an anatase cell of 8 TiO2 units with 1 Sc and 1 Ta occupying Ti positions (lowest-energy config. found, stress = 0, SG P-42m, ideal anatase axes, a ≤ b, single domain, const. strain, T = 0 K) was studied in r2SCAN+rVV10 with PBEsol's Born charges and ε∞ (remark: this method missed its lab check), where its b-axis large-signal dielectric constant κ for a ±1 MV/cm field swing equals 74.0, its induced polarization ΔP along b at E = 1 MV/cm equals 6.46 μC cm⁻² and its stored energy density at 1 MV/cm along the b axis equals 3.01 J/cm³.

perovskite SrTiO3 with 1 Ba for Sr in 4 formula units ((001) film at -1% biaxial strain, space group P4mm, pseudocubic axes a ≤ b, single domain at 0 K and fixed strain) was studied in GGA-PBEsol (remark: the same calculation in r2SCAN+rVV10 missed its lab check; for one orientation of the dopants; the cell is polar, so this may be a frozen ferroelectric's response; its symmetry isn't settled; omits the quantum motion that keeps real SrTiO3 non-polar), where its effective dielectric constant perpendicular to the film plane over a ±1 MV/cm field range equals 56.6, its induced out-of-plane polarisation at a field of 1 MV/cm, in the stiffer sense equals 4.10 μC cm⁻² and its out-of-plane energy storage density at 1 MV/cm (stiffer polarity) equals 1.96 J/cm³.

Within r2SCAN+rVV10 with PBEsol's Born charges and ε∞, rutile TiO2 with 1 Ti replaced by Ca and 2 by Ta in a supercell of 8 formula units (stress-free monoclinic cell (Cm), most stable ordering examined, axes of the rutile prototype with a ≤ b, constant-strain values for one domain at 0 K) (remark: this method missed its lab check; the cell is polar, so this may be a frozen ferroelectric's response; undoped rutile TiO2 comes out much too soft) is found to have a b-axis large-signal dielectric constant κ for a ±1 MV/cm field swing of 100, a change in b-axis polarization from 0 to 1 MV/cm, for the stiffer sign of the field of 8.49 μC cm⁻², a dielectric energy density at 1 MV/cm applied in the less easily polarised sense of the b axis of 4.10 J/cm³, a b-axis polarization induced by a 1 MV/cm field of the softer polarity of 9.08 μC cm⁻² and a stored energy density ∫E dP from 0 to 1 MV/cm along b, on the softer side of the P–E curve of 4.47 J/cm³.

Within LDA, In-substituted anatase TiO2 with 2 In on the Ti sublattice and 1 vacancy on the O sublattice per 16 f.u. (lowest arrangement found, stress-free, space group Pm, the ideal anatase cell's axes a ≤ b, single domain at 0 K and fixed strain) (remark: the same calculation in r2SCAN+rVV10 missed its lab check) is found to have a dielectric constant along a between fields of ±1 MV/cm of 52.1, a field-induced polarization along a at 1 MV/cm of 4.53 μC cm⁻² and an ESD at 1 MV/cm along a of 2.23 J/cm³.

a superlattice of alternating (111) layers of perovskite SrTiO3 and SrHfO3 (2 and 2 cation planes in turn, stress-free, space group Pc, pseudocubic axes a ≤ b ≤ c, single domain at 0 K and fixed strain) was studied in GGA-PBEsol (remark: the same calculation in r2SCAN+rVV10 missed its lab check; omits the quantum motion that keeps real SrTiO3 non-polar), where its k value normal to the layers between fields of ±1 MV/cm equals 69.5, its polarization induced by 1 MV/cm (normal to the layers, in the stiffer sense) equals 6.05 μC/cm², its energy density stored at 1 MV/cm (normal to the layers, in the stiffer sense) equals 3.01 J/cm³, its polarization induced by 1 MV/cm (normal to the layers, in the softer sense) equals 6.08 μC/cm² and its energy density stored at 1 MV/cm (normal to the layers, in the softer sense) equals 3.01 J/cm³.

perovskite-type CaTiO3 ((111)-oriented film under -2% biaxial strain, space group P21/c, pseudocubic axes with a ≤ b ≤ c, single domain, 0 K, constant strain) was studied in r2SCAN+rVV10 with PBEsol's Born charges and ε∞ (remark: this method missed its lab check; r2SCAN+rVV10 overestimates undoped CaTiO3's permittivity), where its effective dielectric constant perpendicular to the film plane over a ±1 MV/cm field range equals 163, its P(1 MV/cm) − P(0) along the film normal equals 14.32 μC cm⁻² and its stored energy density U (E = 1 MV/cm, out of plane) equals 6.45 J/cm³.

Within r2SCAN+rVV10 with PBEsol's Born charges and ε∞, rutile TiO2 with 1 Ti replaced by Al and 1 by Ta in a supercell of 8 formula units (most stable configuration found, pseudomorphic (110) film on RuO2, Cm symmetry, parent rutile axes a ≤ b, monodomain, 0 K, fixed strain) (remark: this method missed its lab check; for one orientation of the dopants; seems to include a switch that may be irreversible; the cell is polar, so this may be a frozen ferroelectric's response; undoped rutile TiO2 comes out much too soft) is found to have an effective dielectric constant perpendicular to the film plane over a ±1 MV/cm field range of 186, an induced out-of-plane polarisation at a field of 1 MV/cm, in the stiffer sense of 8.30 μC cm⁻² and an out-of-plane energy storage density at 1 MV/cm (stiffer polarity) of 4.22 J/cm³.

anatase TiO2 with 4 Y for Ti and 2 O vacancies in 8 formula units (lowest arrangement found, stress-free, space group C2/c, the ideal anatase cell's axes a ≤ b, single domain at 0 K and fixed strain) was studied in GGA-PBEsol (remark: the same calculation in r2SCAN+rVV10 missed its lab check; the anatase cell is probably only metastable; the anatase cell is partly reconstructed), where its b-axis large-signal dielectric constant κ for a ±1 MV/cm field swing equals 18.9, its induced polarization ΔP along b at E = 1 MV/cm equals 1.59 μC cm⁻² and its stored energy density at 1 MV/cm along the b axis equals 0.80 J/cm³.

Within GGA-PBEsol, an anatase cell of 8 TiO2 units with 1 B and 1 Ta occupying Ti positions (lowest-energy configuration found, relaxed to zero stress, space group P1, parent anatase axes with a ≤ b, single domain at 0 K and constant strain) (remark: the same calculation in r2SCAN+rVV10 missed its lab check; the cell is polar, so this may be a frozen ferroelectric's response) is found to have a b-axis large-signal dielectric constant κ for a ±1 MV/cm field swing of 48.5, a change in b-axis polarization from 0 to 1 MV/cm, for the stiffer sign of the field of 4.14 μC cm⁻², a dielectric energy density at 1 MV/cm applied in the less easily polarised sense of the b axis of 2.05 J/cm³, a b-axis polarization induced by a 1 MV/cm field of the softer polarity of 4.28 μC cm⁻² and a stored energy density ∫E dP from 0 to 1 MV/cm along b, on the softer side of the P–E curve of 2.14 J/cm³.

Within LDA, SrHfO3 perovskite containing 1 hafnium vacancy and 2 oxygen vacancies per 8 formula units (0 K clamped monodomain response, lowest-energy atomic arrangement found, zero-stress geometry in P1, axes a_pc ≤ b_pc ≤ c_pc) (remark: not checked against measurements) is found to have a b-axis large-signal dielectric constant κ for a ±1 MV/cm field swing of 24.9, a change in b-axis polarization from 0 to 1 MV/cm, for the stiffer sign of the field of 2.11 μC cm⁻², a dielectric energy density at 1 MV/cm applied in the less easily polarised sense of the b axis of 1.06 J/cm³, a b-axis polarization induced by a 1 MV/cm field of the softer polarity of 2.13 μC cm⁻² and a stored energy density ∫E dP from 0 to 1 MV/cm along b, on the softer side of the P–E curve of 1.06 J/cm³.

perovskite BaTiO3 with 4 Zr for Ti in 8 formula units (one quasi-random cell, stress-free, space group Cc, pseudocubic axes a ≤ b ≤ c, single domain at 0 K and fixed strain) was studied in r2SCAN+rVV10 with PBEsol's Born charges and ε∞ (remark: this method missed its lab check; the cell is polar, so this may be a frozen ferroelectric's response), where its dielectric constant along c between fields of ±1 MV/cm equals 67.0, its polarization change ΔP from 0 to 1 MV/cm along the stiffer of the ±c directions equals 5.21 μC cm⁻², its charged energy density at 1 MV/cm along c, in the less polarisable sense equals 2.44 J/cm³, its ΔP_c at 1 MV/cm (E ∥ c, softer sense) equals 6.49 μC cm⁻² and its volumetric energy density stored on charging to 1 MV/cm along c with the softer bias polarity equals 3.14 J/cm³.

Ba-substituted anatase TiO2 with 1 Ba on the Ti sublattice and 1 vacancy on the O sublattice per 8 f.u. (most stable configuration found, fully relaxed cell, monoclinic Cm, parent anatase axes with a ≤ b, monodomain, constant strain, T = 0 K) was studied in LDA (remark: the same calculation in r2SCAN+rVV10 missed its lab check; the anatase cell is probably only metastable; the anatase cell is partly reconstructed; functionals give different space groups; the cell is polar, so this may be a frozen ferroelectric's response), where its dielectric constant along a between fields of ±1 MV/cm equals 54.7, its field-induced polarization along a at 1 MV/cm equals 4.75 μC cm⁻² and its ESD at 1 MV/cm along a equals 2.23 J/cm³.

rutile TiO2 with 1 La for Ti and 1 Cl for O in 8 formula units (lowest arrangement found, stress-free, space group Imm2, the ideal rutile cell's axes a ≤ b, single domain at 0 K and fixed strain) was studied in r2SCAN+rVV10 with PBEsol's Born charges and ε∞ (remark: this method missed its lab check; the cell is polar, so this may be a frozen ferroelectric's response; undoped rutile TiO2 comes out much too soft), where its b-axis large-signal dielectric constant κ for a ±1 MV/cm field swing equals 50.1, its change in b-axis polarization from 0 to 1 MV/cm, for the stiffer sign of the field equals 4.35 μC cm⁻², its dielectric energy density at 1 MV/cm applied in the less easily polarised sense of the b axis equals 2.14 J/cm³, its b-axis polarization induced by a 1 MV/cm field of the softer polarity equals 4.35 μC cm⁻² and its stored energy density ∫E dP from 0 to 1 MV/cm along b, on the softer side of the P–E curve equals 2.15 J/cm³.

Zn-substituted anatase TiO2 with 1 Zn on the Ti sublattice and 1 vacancy on the O sublattice per 12 f.u. (most stable configuration found, fully relaxed cell, monoclinic Cm, parent anatase axes with a ≤ b, monodomain, constant strain, T = 0 K) was studied in LDA (remark: the same calculation in r2SCAN+rVV10 missed its lab check), where its b-axis large-signal dielectric constant κ for a ±1 MV/cm field swing equals 40.2, its change in b-axis polarization from 0 to 1 MV/cm, for the stiffer sign of the field equals 3.47 μC cm⁻², its dielectric energy density at 1 MV/cm applied in the less easily polarised sense of the b axis equals 1.73 J/cm³, its b-axis polarization induced by a 1 MV/cm field of the softer polarity equals 3.48 μC cm⁻² and its stored energy density ∫E dP from 0 to 1 MV/cm along b, on the softer side of the P–E curve equals 1.74 J/cm³.

Within GGA-PBEsol, Zr-substituted perovskite CaTiO3 (3 Zr on Ti sites per 8 formula units) (single SQS cell clamped at its stress-free shape and volume, P1 space group, pseudocubic setting with a ≤ b ≤ c, one domain, T = 0 K) (remark: the same calculation in r2SCAN+rVV10 missed its lab check; the field probably drives it into or near another form; the cell is polar, so this may be a frozen ferroelectric's response; r2SCAN+rVV10 overestimates undoped CaTiO3's permittivity) is found to have a dielectric constant along a between fields of ±1 MV/cm of 98.7, a polarization change ΔP along a under 1 MV/cm applied in the dielectrically stiffer sense of 6.07 μC cm⁻², an energy storage density at 1 MV/cm along the a axis, in the stiffer sense of 2.89 J/cm³, a polarization change ΔP along a under 1 MV/cm applied in the dielectrically softer sense of 11.24 μC cm⁻² and an energy-storage density W at E = 1 MV/cm (E ∥ a, softer sense) of 5.79 J/cm³.

Within LDA, SrTiO3 (perovskite, 4 f.u. cell, 1 La in place of Sr, 1 Al in place of Ti) (single-domain (001) film at 0 K, biaxial strain of -2%, lowest-energy atomic arrangement found, space group P2, pseudocubic basis with a ≤ b, constant-strain values) (remark: the same calculation in r2SCAN+rVV10 missed its lab check; for one orientation of the dopants; omits the quantum motion that keeps real SrTiO3 non-polar) is found to have an effective dielectric constant perpendicular to the film plane over a ±1 MV/cm field range of 66.2, an induced out-of-plane polarisation at a field of 1 MV/cm, in the stiffer sense of 5.72 μC cm⁻² and an out-of-plane energy storage density at 1 MV/cm (stiffer polarity) of 2.78 J/cm³.